compound & space group & method & lattice constant a [Å] & lattice constant b [Å] & lattice constant c [Å] & density [g/cm³] & mean distance to the nearest neighbour [Å] & β of the conventional cell [°] \\
\hline
AgCuF4 & P21/c, #14 & PBE+D3(BJ) & 5.078 & 5.453 & 5.729 & 5.202 & 1.915 & 95.41 \\